Calculated properties

rev-vdW-DF2 predicts that SiCl2N(C(CH3)(NCH(CH3)2))(CH(CH3)2) adsorbed on Co/Si-terminated CoSi(100) has a d(N_ads–Co_surf), shortest of 1.98 Å, a d(N_ads–Si_surf), shortest of 2.08 Å, a d(Si_ads–Co_surf), shortest of 2.16 Å, a shortest Si_ads–Si_surf distance of 2.75 Å, a length of the longest C-C bond within the adsorbed species of 1.53 Å and a maximum C-N bond length within the adsorbate of 1.55 Å.
RPBE gives NH adsorbate on the clean (0001) surface of cobalt (coverage 1.19 per nm², intact) a length of the shortest adsorbate-to-surface N-Co bond of 1.88 Å.
rev-vdW-DF2 predicts that HMe-amd adsorbed on Al/Co-terminated CoAl(110) (HMe-amd: N,N'-dimethylacetamidine) has a d(N_ads–Co_surf), shortest of 2.00 Å, a d(N_ads–Al_surf), shortest of 2.03 Å, a d(C_ads–Co_surf), shortest of 2.04 Å, a maximum C-N bond length within the adsorbate of 1.49 Å and a C–C bond length in the adsorbate of 1.51 Å.
r2SCAN+rVV10 predicts that benzotriazole adsorbed on bare CoSi2(111), ending in a Si-Co-Si trilayer (coverage 0.91 per nm², intact) has a length of the shortest adsorbate-to-surface N-Co bond of 1.87 Å, a length of the shortest adsorbate-to-surface N-Si bond of 1.86 Å, a largest N-N bond length change, adsorbed minus free molecule of 0.041 Å and a largest Δr(C–N) upon adsorption of 0.010 Å.